Q: What does transition-state theory on r²SCAN+rVV10 (no better than guessing on published processes) give for the initial uptake of trimethylindium after the inhibitor (dimethylamino)trimethylsilane (100 Pa; a layer with a one-molecule gap in each cell wherever it stays) on pristine Mo(110) compared to a-SiO$_{2}$ with a surface OH density of 4.1 per nm² (P$_{prec}$ = 10 Pa) (remark: this method missed its lab check on sticking probabilities; first steps on ideal surfaces, not a film's selectivity; one patch of a glass that a learned potential made; the slab has a lower form; this approach missed its lab check on selectivity; uptake on Mo(110) may be too high; uptake on SiO2 may be too high)?
A: The log10 of the uptake rate on Mo(110) over that on SiO2 (150 °C) is 5.5 and the log10 of the uptake rate on Mo(110) over that on SiO2 (250 °C) is 5.6.